First-principles data

* Cu2HgSnSe2Te2 (Fmm2): r2SCAN density of states within about 0.2 eV of the Fermi level 0.083 states/eV per atom
* ordered Ba2Zn0.5Cd0.5 (#65), (001) biaxial strain, ε = -1.5%: HSE06 density of states within about 0.2 eV of the Fermi level 0.869 states/eV per atom, energy relative to the unstrained cell 2.056 meV/atom, mean in-plane stress, positive in tension -0.488 GPa
* intermetallic AuCu4Pd (#216): r²SCAN+SOC density of states within about 0.2 eV of the Fermi level 0.417 states/eV per atom
* intermetallic PtAl (#156): rSCAN density of states within about 0.2 eV of the Fermi level 0.347 states/eV per atom
* SnSi4 (I-4m2), on the lattice of GeSi4: PBEsol density of states within about 0.2 eV of the Fermi level 0.041 states/eV per atom
* tantalum gallium arsenide (TaGaAs) (#129): r2SCAN density of states within about 0.2 eV of the Fermi level 0.361 states/eV per atom, Drude plasma energy (mean over directions) 4.600 eV, Drude plasma energy (in the basal plane) 5.203 eV, Drude plasma energy (along c) 3.056 eV, resistivity times mean free path, ρλ (mean over directions) 15.21 10⁻¹⁶ Ω m², resistivity times mean free path, ρλ (in the basal plane) 12.31 10⁻¹⁶ Ω m²
* Zr3HfCN3 (#38): PBEsol density of states within about 0.2 eV of the Fermi level 0.274 states/eV per atom, shear modulus (Hill average) 172.3 GPa, Young's modulus (Hill average) 424.6 GPa, Poisson's ratio (Hill average) 0.232, longitudinal speed of sound in a polycrystal 7.489 km/s, transverse speed of sound in a polycrystal 4.424 km/s
* vanadium tin antimonide (V6SnSb) (#200): r²SCAN+SOC density of states within about 0.2 eV of the Fermi level 1.022 states/eV per atom
* intermetallic Nb3Ru4Ag (#139), in the Nb3Ru4Cu lattice: r²SCAN+SOC density of states within about 0.2 eV of the Fermi level 0.331 states/eV per atom
* potassium scandium ruthenium oxide (K2ScRuO6) (#225), in the K2LaRuO6 lattice: PBEsol density of states within about 0.2 eV of the Fermi level 0.484 states/eV per atom
* intermetallic Ir3Zn (#139): r2SCAN density of states within about 0.2 eV of the Fermi level 0.522 states/eV per atom, mean Fermi velocity 4.908 10⁵ m/s, Drude plasma energy (mean over directions) 5.176 eV, Drude plasma energy (in the basal plane) 5.645 eV, Drude plasma energy (along c) 4.076 eV, resistivity times mean free path, ρλ (mean over directions) 10.39 10⁻¹⁶ Ω m²
* Nb6Mo (C2/m): optB86b-vdW density of states within about 0.2 eV of the Fermi level 1.244 states/eV per atom
* intermetallic Zr2Au (#140): rev-vdW-DF2 density of states within about 0.2 eV of the Fermi level 1.242 states/eV per atom
* La2TaNb3Co4 (C222): r2SCAN density of states within about 0.2 eV of the Fermi level 0.620 states/eV per atom
* barium silver oxide (BaAgO2) (#123): HSE06 density of states within about 0.2 eV of the Fermi level 0.126 states/eV per atom
* intermetallic Mg2Sc3Cu (#123): r2SCAN density of states within about 0.2 eV of the Fermi level 0.783 states/eV per atom, Drude plasma energy (mean over directions) 3.517 eV, Drude plasma energy (in the basal plane) 3.925 eV, Drude plasma energy (along c) 2.510 eV, resistivity times mean free path, ρλ (mean over directions) 16.80 10⁻¹⁶ Ω m², resistivity times mean free path, ρλ (in the basal plane) 14.40 10⁻¹⁶ Ω m²
* inverse perovskite Sc3InN: LDA density of states within about 0.2 eV of the Fermi level 0.441 states/eV per atom
* intermetallic Y5Mg (#187), in the Ca5Mg lattice: rev-vdW-DF2 density of states within about 0.2 eV of the Fermi level 2.106 states/eV per atom
* Mo2GaC (P-6m2): SCAN+rVV10 density of states within about 0.2 eV of the Fermi level 0.557 states/eV per atom, mean Fermi velocity 3.872 10⁵ m/s, energy relative to the R3m structure 57.07 meV/atom
* zirconium tungsten nitride (ZrWN2) (#187): PBEsol density of states within about 0.2 eV of the Fermi level 0.386 states/eV per atom, mean Fermi velocity 6.187 10⁵ m/s
* intermetallic Ru2NiAl3 (#164), (0001) biaxial strain, ε = +1.5%: r2SCAN density of states within about 0.2 eV of the Fermi level 0.223 states/eV per atom, energy relative to the unstrained cell 7.623 meV/atom, mean in-plane stress, positive in tension 6.251 GPa
* GeIn2Te4 (#160): r²SCAN+rVV10 density of states within about 0.2 eV of the Fermi level 0.188 states/eV per atom
* intermetallic Ba3In2Zn (#123), in the Ba3Mg2Zn lattice: LDA density of states within about 0.2 eV of the Fermi level 0.886 states/eV per atom
* Rh7Co (Fm-3m): optB86b-vdW (remark: not the ground state) density of states within about 0.2 eV of the Fermi level 1.395 states/eV per atom, spin polarisation near the Fermi level 3.45 %, largest spin moment on one atom 1.881 μB